Computed values

amorphous HfO2 with 6.7 OH per nm², then modified (OH replaced by Cl: 6.7 per nm²), recoil ejection of HfCl from the surface, kick along the outward normal to the group HfCl as a whole with ligands that it shared with its neighbours, which has 3 Hf-O, 3 Hf-Cl and 1 Cl-Hf bonds to the surface and whose Hf lies 3.66 Å below the highest atom, 1.19 nm² cell at 0 K by r²SCAN molecular dynamics (remark: not checked against measurements; a learned potential made the glass) -> estimated residual outward kinetic energy of HfCl4 after escape, for a recoil energy of 15.86 eV 1.56 eV, estimated residual outward kinetic energy of HfCl4 after escape, for a recoil energy of 16.85 eV 3.34 eV, estimated residual outward kinetic energy of HfCl4 after escape, for a recoil energy of 26.98 eV 10.66 eV